crystal, space group, method, result
Sr3Pd2Au2Sn4, Immm, DFT (r2SCAN), 5p orbital population per Sn atom (occupied states) 3.3; centre of gravity of the occupied Sn 5p states with respect to the Fermi energy -2.51 eV
Li₅TiP₃, C2/c, DFT (r2SCAN), 3d orbital population per Ti atom (occupied states) 2.8; centre of gravity of the occupied Ti 3d states with respect to the top of the valence band -1.68 eV; 3p orbital population per P atom (occupied states) 4.5; centre of gravity of the occupied P 3p states with respect to the top of the valence band -1.61 eV